clean (110) surface of tungsten, reaction C4H9S* → C4H9* + S* at a full inhibitor layer of butanethiol (bound by BuSH → C4H9S* + ½ H2; 6.1 per nm²), supercell area of 1.48 nm² by transition-state theory on r2SCAN+rVV10 (remark: this method missed its lab check on layers' densities and losses; the products may lie far above their lowest places; with estimated vibrations) -> log k_b (base 10, backward reaction, s⁻¹) at 250 °C 4.8
clean (0001) surface of ruthenium, reaction C4H7O2* + H2O → nPrCOOH + OH* at a full inhibitor layer of butanoic acid (bound by nPrCOOH → C4H7O2* + ½ H2; 6.3 per nm²), supercell area of 1.57 nm² by optB88-vdW//r2SCAN+rVV10 (remark: r2SCAN+rVV10 missed its lab check on layers' densities and losses) -> final-state energy with products adsorbed, relative to reactants at infinite separation 0.29 eV, reaction energy from the separated reactants to the separated products 1.53 eV, desorption energy E_des of the gas-phase product 1.24 eV
non-crystalline HfO₂ with 6.7 surface OH groups per square nanometer, reaction [C6H4N3]* + HfCp(NMe2)3 → NMe2* + [C6H4N3]Hf(C5H5)(NMe2)2* (HfCp(NMe2)3 = (cyclopentadienyl)tris(dimethylamido)hafnium) at a full inhibitor layer of benzotriazole (bound by benzotriazole + OH* → C6H4N3* + H2O; 4.2 per nm²), supercell area of 1.19 nm² by rev-vdW-DF2//r2SCAN+rVV10 (remark: not checked against measurements; a product has no bond to the surface, and might desorb; one patch of a glass that a learned potential made) -> final-state energy with products adsorbed, relative to reactants at infinite separation -0.55 eV
bare Mo(110), reaction [C12H28NSi]* + MoO2Cl2 → Cl* + [C12H28NSi]MoO2Cl* at a full inhibitor layer of (dimethylamino)dimethyl(octyl)silane (bound by SiMe2(nOct)(NMe2) → SiC12H28N* + ½ H2; 2.6 per nm²), 1.54 nm² cell by rev-vdW-DF2//r2SCAN+rVV10 (remark: not checked against measurements) -> final-state energy with products adsorbed, relative to reactants at infinite separation -0.42 eV
β-Si3N4(0001) with 6.0 OH and 6.0 NH per nm², carrying the product of O-H* + Ru(PhEt)(Et-chd) → O-Ru(PhEt)(Et-chd·H)*, reaction Ru(PhEt)(Et-chd·H)* + H2 → RuH(PhEt)(Et-chd·H)* + H* (with that H on an atom that held the fragment), 1.50 nm² cell, gas at 10 Pa by transition-state theory on rev-vdW-DF2//r2SCAN+rVV10 (remark: not checked against measurements; a by-product's leaving isn't counted; a lower path may exist; a product has no bond to the surface, and might desorb; other bonds change too; the product can fall back, so it assumes a further step that takes 1 s; the slab has a lower form; with estimated vibrations) -> log10 of net reaction events per site per second at 150 °C, disregarding competing reactions -6.8, log10 of net reaction events per site per second at 250 °C, disregarding competing reactions -5.0, log10 of net reaction events per site per second at 350 °C, disregarding competing reactions -5.2, log10 of net reaction events per site per second at 450 °C, disregarding competing reactions -6.0
clean (111) surface of copper, reaction Ru(chd)(CO)3 → Ru(CO)3* + chd* (Ru(chd)(CO)3 = tricarbonyl(1,3-cyclohexadiene)ruthenium) at a full inhibitor layer of acetylacetone (enol) (bound by Hacac → C5H7O2* + ½ H2; 2.7 per nm²), supercell area of 1.48 nm² by r2SCAN+rVV10 (remark: not checked against measurements; from a constrained structure, not a true saddle; the inhibitors move aside, over an unknown barrier) -> apparent barrier (transition state vs. separated reactants) 0.18 eV, transition-state energy relative to the adsorbed state 0.53 eV, shift of the transition-state energy by the inhibitor, inhibited less uninhibited surface, each at its best site 1.26 eV
non-crystalline SiO₂ with 4.1 surface OH groups per square nanometer, dicarbonyl(methylcyclopentadienyl)(nitrosyl)molybdenum adsorbed on a full inhibitor layer of acetic acid (bound by AcOH + OH* → C2H3O2* + H2O; 3.4 per nm²), surface cell area 1.45 nm², p = 10 Pa by transition-state theory on rev-vdW-DF2//r2SCAN+rVV10 (remark: not checked against measurements; one patch of a glass that a learned potential made; the slab has a lower form; with estimated vibrations) -> log10 of the equilibrium fractional coverage of the molecular (non-dissociated) precursor state at 250 °C, ignoring its reactions -8.8
amorphous MoO3 with 4.1 OH per nm² (a model of molybdenum's native oxide), carrying the product of O-H* + MoO2(acac)2 → O-MoO2(acac)* + Hacac, reaction MoO2(acac)* + H2 → MoHO(OH)(acac)*, surface cell area 1.46 nm², p = 10 Pa by transition-state theory on HSE06-D3(BJ)//r2SCAN+rVV10 (remark: not checked against measurements; a structure isn't fully relaxed; one patch of a glass that a learned potential made; the precursor's own reaction is doubtful; the product can fall back, so it assumes a further step that takes 1 s; with estimated vibrations) -> log10 of net reaction events per site per second at 150 °C, disregarding competing reactions -16.7, log10 of net reaction events per site per second at 250 °C, disregarding competing reactions -15.4, log10 of net reaction events per site per second at 350 °C, disregarding competing reactions -14.6, log10 of net reaction events per site per second at 450 °C, disregarding competing reactions -14.0